We ran DFT (r2SCAN) on PSe<sub>5</sub>Y<sub>6</sub> in #12 and found that its reflection dip wavelength λ<sub>dip</sub> is 440 nm and its reflectance R(λ<sub>dip</sub>) is 10 %.